First-principles data

the gas-phase reaction Hf(MeCp)2Me(OMe) + H2O → Hf(MeCp)2Me(OH) + MeOH by ωB97M(2)//PBE0-D3(BJ) (remark: not checked against measurements; the barrier from the reactants' complex may be much higher) => single-step enthalpy of the transition state relative to separated reactants at 298 K 20.1 kJ/mol
gas-phase reaction MoO2Br2 + Si(NH2)4 → MoO2(NHSi(NH2)3)Br + HBr, second reactant: a molecular model of an amino group; surface modeled: silicon nitride by PBE0-D3(BJ)//ωB97X-D3(BJ) (remark: not checked against measurements; the saddle lies below the separated products; another of the model's groups binds in the highest saddle, which may lie too low) => enthalpy barrier at 298 K with respect to the free reactants on the singlet potential energy surface -17.8 kJ/mol
the gas-phase silylation InCl3 + SiH4 → In(SiH3)Cl2 + HCl by r²SCAN-D4//ωB97X-D3(BJ) (remark: not checked against measurements) => enthalpy barrier at 298 K with respect to the free reactants on the singlet potential energy surface 111.1 kJ/mol
gas-phase reaction Mo(iPrCp)2H2 + NH3 → Mo(iPrCp)2H(NH2) + H2 by PBE0-D3(BJ) (remark: not checked against measurements; the barrier from the reactants' complex may be much higher) => single-step enthalpy of the transition state relative to separated reactants at 298 K 257.9 kJ/mol, activation entropy at 298 K and 1 bar for a single step, relative to separated reactants -150 J/(mol K)
the gas-phase reaction B(NiPr2)3 → B(NHiPr)(NiPr2)2 + propene by PBE0-D3(BJ) (remark: not checked against measurements) => HTS − H_reactants at 298 K, single step 284.9 kJ/mol, ΔS‡ (298 K, 1 bar), one step 13 J/(mol K)
gas-phase reaction Ge(OEt)4 + HF → GeF(OEt)3 + EtOH by CCSD(T)//PBE0-D3(BJ) (remark: not checked against measurements; the barrier from the reactants' complex may be much higher) => single-step enthalpy of the transition state relative to separated reactants at 298 K 31.9 kJ/mol
gas-phase protolysis MoO2Cl2 + (CH3)2NNH2 → MoO2(CH3N(CH3)NH)Cl + HCl by PW6B95-D3(BJ)//ωB97X-D3(BJ) (remark: the same calculation in ωB97M-V missed its lab check on activation energies) => enthalpy barrier at 298 K with respect to the free reactants on the singlet potential energy surface 12.6 kJ/mol
gas-phase reaction MoO2Br2 + Si(OH)(OSiH3)3 → MoO(OSi(OSiH3)3)(OH)Br2, second reactant: a molecular model of a lone silanol; surface modeled: silica by PBE0-D3(BJ)//ωB97X-D3(BJ) (remark: not checked against measurements) => enthalpy barrier at 298 K with respect to the free reactants on the singlet potential energy surface 49.1 kJ/mol
the gas-phase silylation Cu(hfac)(vtms) + SiH4 → Cu(SiH3)(vtms) + Hhfac, Hhfac: hexafluoroacetylacetone (enol), hfac: hexafluoroacetylacetonate, vtms: vinyltrimethylsilane, SiC5H12 by r²SCAN-D4//ωB97X-D3(BJ) (remark: not checked against measurements; the saddle lies below the separated products) => enthalpy barrier at 298 K with respect to the free reactants on the singlet potential energy surface 117.2 kJ/mol
gas-phase protolysis MoH2Cp2 + CH3OH → MoH(CH3O)Cp2 + H2 by PW6B95-D3(BJ)//ωB97X-D3(BJ) (remark: the same calculation in ωB97M-V missed its lab check on activation energies) => enthalpy barrier at 298 K with respect to the free reactants on the singlet potential energy surface 215.1 kJ/mol
oxidative addition reaction Ru(CO)4 + CH4 → RuH(CH3)(CO)4 in the gas phase by PBE0-D3(BJ)//ωB97X-D3(BJ) (remark: the same calculation in ωB97M-V missed its lab check on activation energies) => enthalpy barrier at 298 K with respect to the free reactants on the singlet potential energy surface 56.8 kJ/mol
gas-phase reaction NiBr2 + SiH4 → NiHBr + SiH3Br by r²SCAN-D4//PBE0-D3(BJ) (remark: not checked against measurements; the saddle lies below the separated products; oxidative addition wasn't searched) => single-step enthalpy of the transition state relative to separated reactants at 298 K 51.5 kJ/mol
gas-phase reaction SiF2(CH3)2 → SiF(CH2)(CH3) + HF by ωB97M-V//PBE0-D3(BJ) (remark: this method missed its lab check on main-group barriers; the saddle lies below the separated products) => transition-state enthalpy relative to reactants at 298 K, one step 362.0 kJ/mol
oxidative addition reaction Ni(CO)3 + CH3OH → NiH(CH3O)(CO)3 in the gas phase by ωB97M-V//ωB97X-D3(BJ) (remark: this method missed its lab check on activation energies; a far lower saddle may exist) => enthalpy barrier at 298 K with respect to the free reactants on the singlet potential energy surface 171.2 kJ/mol
the gas-phase abstraction SiCl4 + CH3 → SiCl3 + CH3Cl by PW6B95-D3(BJ)//ωB97X-D3(BJ) (remark: the same calculation in ωB97M-V missed its lab check on activation energies) => ΔH‡ (298 K, doublet path, vs. separated reactants) 113.0 kJ/mol
gas-phase reaction WF6 + H2 → WHF5 + HF by ωB97M(2)//PBE0-D3(BJ) (remark: not checked against measurements) => single-step enthalpy of the transition state relative to separated reactants at 298 K 188.6 kJ/mol
the gas-phase reaction AlH2(OSiMe3) → AlH + SiMe3(OH) by r²SCAN-D4//PBE0-D3(BJ) (remark: not checked against measurements) => HTS − H_reactants at 298 K, single step 296.4 kJ/mol
the gas-phase reaction Al(CH3)2Cl → Al(CH2)Cl + CH4 by CCSD(T)//PBE0-D3(BJ) (remark: the same calculation in ωB97M-V missed its lab check on main-group barriers) => transition-state enthalpy relative to reactants at 298 K, one step 337.3 kJ/mol
gas-phase reaction WCl5 + Si(OH)(CH3)(OSiH3)2 → W(OSi(CH3)(OSiH3)2)Cl4 + HCl, second reactant: a molecular model of a silanol beside a methyl; surface modeled: a low-k organosilicate by r²SCAN-D4//ωB97X-D3(BJ) (remark: not checked against measurements; strong spin-orbit coupling is left out) => ΔH‡ (298 K, doublet path, vs. separated reactants) -27.0 kJ/mol
gas-phase reaction AlMe2(NEtMe) → AlHMe2 + MeN=CHMe by ωB97M-V//PBE0-D3(BJ) (remark: not checked against measurements; the saddle lies below the separated products) => HTS − H_reactants at 298 K, single step 145.8 kJ/mol, one-step Gibbs energy of the transition state relative to the reactants at 298 K and 1 bar 150 kJ/mol, one-step Gibbs energy of the transition state relative to the reactants at 500 K and 1 bar 151 kJ/mol, one-step Gibbs energy of the transition state relative to the reactants at 700 K and 1 bar 152 kJ/mol
gas-phase reaction BH3 + HF → BH2F + H2 by ωB97M(2)//PBE0-D3(BJ) (remark: not checked against measurements; the barrier from the reactants' complex may be much higher) => single-step enthalpy of the transition state relative to separated reactants at 298 K 39.4 kJ/mol
the gas-phase reaction AsF3 + NH3 → AsF2(NH2) + HF by ωB97M(2)//PBE0-D3(BJ) (remark: not checked against measurements; the barrier from the reactants' complex may be much higher) => single-step enthalpy of the transition state relative to separated reactants at 298 K 59.9 kJ/mol
gas-phase reaction P(OiPr)3 → PH(OiPr)2 + Me2CO by r²SCAN-D4//PBE0-D3(BJ) (remark: not checked against measurements) => HTS − H_reactants at 298 K, single step 228.2 kJ/mol
gas-phase reaction CH3NCHC(CH2)OH → CH2CCHNCH2 + H2O by ωB97M-V//PBE0-D3(BJ) (remark: this method missed its lab check on main-group barriers) => transition-state enthalpy relative to reactants at 298 K, one step 344.0 kJ/mol